AgCuIrMg3Y3 [P3, #143]; DFT (LDA); density of electronic states g(E) within roughly 0.4 eV on either side of the Fermi level 0.766 states/eV per atom
BO2SeY [Cmc2_1, #36], Cl_O defect (next to 2 B), 1/12 substitution; DFT (LDA) (remark: doubtful: it includes the strain energy of another functional's geometry); energy of substitution 6.3 eV
Fe2B (iron hemiboride) [I4/mcm, #140], Ga_B defect, doped with 12.5% gallium; DFT-PBEsol; lattice constant a 5.081 Å; c lattice constant 4.221 Å; average distance from the dopant site to its 10 nearest neighbors 2.278 Å; relative variation of the volume per atom 5.527 %
HgSe2Tl2 [Pbam, #55], (010)-oriented surface, film thickness 17.1 Å; rev-vdW-DF2 (remark: doubtful: it includes the strain energy of another functional's geometry); surface energy 0.4 J/m²
AsHfPZr [R3m, #160], (11-20)-oriented surface, film thickness 3.7 Å; N12; WF 4.1 eV
Pb6Se4SnTe3 [Cm, #8], V_Te (q = 0) defect (site 3 of 3), 42 atoms per supercell; DFT (LDA); calculated energy gap between occupied and unoccupied states 0.122 eV
FeGe2Y [R-3m, #166]; DFT-PBEsol (remark: not the ground state); lattice constant a 3.997 Å; c lattice constant 14.78 Å; density 7.064 g cm⁻³; mean NN distance 2.537 Å; shortest nearest-neighbor distance 2.422 Å
Al3B2As5 [I-4m2], (100) surface, 3.7 Å film; DFT (r2SCAN); E_vac − E_CBM 3.7 eV